Calculated properties

When the 12 O atoms (those within 4 Å of the defect) at an O vacancy (charge 0; the missing O was bonded to 1 In, 1 Ga and 1 Zn; nearest metals Ga at 1.5 Å, In at 1.7 Å, Zn at 2.0 Å, Ga at 3.1 Å and Zn at 3.5 Å) in a-In–Ga–Zn–O with cation ratio In:Ga:Zn = 2:1:1 is calculated with r2SCAN meta-GGA (remark: not checked against measurements; a learned potential made the glass), the mean initial-state O 1s binding-energy shift (relative to the same atoms without the defect) is 0.01 eV.
We ran DD-RSH-CAM on interstitial P in h-BN in P63/mmc (remark: a lower state may be missing; this method missed its lab check) and found that its transition level above valence band (0/-1) is 3.54 eV, its transition level below conduction band (0/-1) is 3.19 eV, its transition level above valence band (-1/-2) is 5.76 eV and its transition level below conduction band (-1/-2) is 0.97 eV.
We ran r2SCAN+rVV10 on the reaction H* + H* → H2(g) (recombinative desorption) at two top atoms that surface each other across a trough (Al-H and N-H) on otherwise clean AlN(10-10) (1.23 nm² cell) (remark: this method missed its lab check on barriers) and found that its activation barrier is 1.13 eV, its reverse barrier (from the adsorbed products) is 0.02 eV and its overall barrier (largest rise from any state to a later one, desorption included) is 1.38 eV.
When the gas-phase dissociative electron attachment e⁻ + Ir(EtCp)(C2H4) → Ir(EtCp)⁻ + C2H4 is calculated with ωB97M-V//ωB97X-D3(BJ) (remark: not checked against measurements), the thermochemical threshold energy at 0 K is 1.88 eV.
We ran RPA+rSE@PBEsol//r2SCAN+rVV10 on acetic acid adsorbed on hydroxylated monoclinic HfO2(-111), with 2.3 terminal OH and 2.3 bridging OH per nm² (coverage 0.76 per nm², intact) (remark: not checked against measurements; at best metastable, as a reacted form is lower in r2SCAN+rVV10) and found that its adsorption energy (negative if bound) is -1.60 eV.
When the etch reaction LaF3(s) + 2 CH3OH(g) → LaF(OCH3)2(g) + 2 HF(g) of LaF3 (bulk) in P-3c1 is calculated with ωB97M-V//r2SCAN+rVV10 (remark: only r2SCAN+rVV10 has a lab check's verdict), the overall reaction energy per atom removed is 6.02 eV.
When electron-impact ion-pair formation from gas-phase SiOI2 giving SiI2⁺ and O⁻ is calculated with PBE0-D3(BJ)//ωB97X-D3(BJ) (remark: not checked against measurements), the thermochemical threshold energy at 0 K is 12.56 eV.
When a neutral Ga atom on Al's site in H-covered AlN(0001)-2×2 with N adatoms (1.00 nm² cell) is calculated with r2SCAN+rVV10 (remark: this method missed its lab check), the segregation energy from the fifth atomic layer to the top atomic layer (a covered site) (negative if favourable) is -0.38 eV, the segregation energy from the fifth atomic layer to the top atomic layer (a site that bears an adatom) (negative if favourable) is -0.19 eV and the segregation energy from the fifth atomic layer to the third atomic layer (negative if favourable) is -0.25 eV.